First-principles data

SrNi2Si (Pmmn); r²SCAN+rVV10, for the best-conducting or the mean polarisation (remark: above a zero of ε1 at 0.86 eV that is too damped to count); energy of the lowest plasmon for the best-conducting or the mean polarisation: 13.28 eV
monoclinic Ge₆Pt₄Y₃ (P2₁/m); DFT-r2SCAN; net magnetic moment: 0.00 μB/atom
rhombohedral Re₃Sc₂Ti (R-3m); DFT-r2SCAN; volume: 17.4 Å³/atom
orthorhombic Ge₄Mn₄Zr₃ (Immm); r²SCAN, quasi-harmonic to first order; mean linear thermal expansion at 300 K by r2SCAN: 10.9 10⁻⁶/K; mean linear thermal expansion from 300 to 1000 K by r2SCAN: 11.4 10⁻⁶/K; mean Grüneisen parameter at 300 K by r2SCAN: 1.51; thermal pressure coefficient at 300 K by r2SCAN: 3.53 MPa/K
orthorhombic Ba₃Cu₂O₅ (Immm); DFT-r2SCAN; largest atomic moment: 0.44 μB; magnetisation: 0.00 T; lead of parallel spins over the best other order: -70 meV per magnetic atom
triclinic Li₃Ni₅O₁₀ (P1); r²SCANh; formation energy: -1.39 eV/atom
tetragonal PdV (P4/mmm); DFT-r2SCAN; root-mean-square Fermi velocity: 3.18 10⁵ m/s; plasma frequency along a: 4.56 eV; plasma frequency along b: 4.56 eV; plasma frequency along c: 4.49 eV
monoclinic CrTe₄Zr (P2/m); r²SCAN+rVV10 (remark: the magnetic order is undecided); net magnetic moment: 0.44 μB/atom
rhombohedral ordered Cd₀.₈Zn₀.₂O (R3m); DFT-r2SCAN; lattice thermal conductivity along a at 300 K by the Boltzmann equation in r2SCAN: 7.62 W/(m K); lattice thermal conductivity along b at 300 K by the Boltzmann equation in r2SCAN: 7.62 W/(m K); lattice thermal conductivity along c at 300 K by the Boltzmann equation in r2SCAN: 4.41 W/(m K); free path beyond which half of the heat is carried at 300 K by the Boltzmann equation in r2SCAN: 19.2 nm; mean lattice thermal conductivity with one isotope of each element at 300 K by the Boltzmann equation in r2SCAN: 6.67 W/(m K); share of the heat-carrying phonons' scattering that is by four-phonon collisions in r2SCAN at 300 K: 20.6 %
antiperovskite Mn₃NPt (Pm-3m); DFT-r2SCAN; formation energy: -0.66 eV/atom
β-F₆Na₂Th, element: Th; r²SCAN with spin-orbit coupling; field gradient Vzz at Th: -2.77 10²¹ V/m²; asymmetry η of the gradient at Th: 0.00; quadrupole coupling of ²²⁹Th: 208.6 MHz; frequency of ²²⁹Th's highest NQR line: 62.6 MHz
cubic Ir₇Sc₄Si₆ (Im-3m); DFT-r2SCAN; volume: 15.2 Å³/atom